amorphous In-Zn oxide (In:Zn = 1:1), O atom (bonded to 3 In and 1 Zn; to 2 In and 1 Zn without the defect; 3.59 Å from the defect) at an O vacancy (charge 0; the missing O was bonded to 3 In and 1 Zn; nearest metals In at 2.0 Å, In at 2.4 Å, Zn at 2.6 Å, In at 2.8 Å and Zn at 3.4 Å) by r²SCAN (remark: not checked against measurements; a learned potential made the glass; with the core hole its sign may differ) => initial-state O 1s binding-energy shift (relative to its element's mean in the defect-free film) -0.21 eV, initial-state O 1s binding-energy shift (relative to the same atom without the defect) -0.03 eV